Computed values

CaPb2As2 (R-3m) by r²SCAN+rVV10 -> net spin moment 0.00 Bohr magnetons per atom
orthorhombic Ca3TlAs3 (calcium thallium arsenide) (Pnma) by DFT-r2SCAN -> net spin moment 0.00 Bohr magnetons per atom
cubic CaPtSi (calcium platinum silicide) (P213) by DFT-r2SCAN -> net spin moment 0.00 Bohr magnetons per atom
YTeCl (Pmmn) by DFT-r2SCAN -> net spin moment 0.00 Bohr magnetons per atom
trigonal Mg2CuAsS (P3m1) by DFT-r2SCAN -> net spin moment 0.00 Bohr magnetons per atom
Na2ZnTiSe4 (I-4) by r²SCAN+rVV10 -> net spin moment 0.00 Bohr magnetons per atom
cubic Mn3GeH (Pm-3m) by DFT-r2SCAN -> net spin moment 0.00 Bohr magnetons per atom
cubic PtAsP (P213) by DFT-r2SCAN -> net spin moment 0.00 Bohr magnetons per atom